Computed values

According to r²SCAN+rVV10, Sc6BiTe5 in #12 has a reflectivity (450 nm) of 32 %, a reflectivity (550 nm) of 25 %, a reflectivity (633 nm) of 24 % and a reflectivity (650 nm) of 24 %.
At the DFT (r2SCAN) level, Ga4Mg2La3 in #12 shows a reflectivity (450 nm) of 54 %, a reflectivity (550 nm) of 54 %, a reflectivity (633 nm) of 52 % and a reflectivity (650 nm) of 52 %.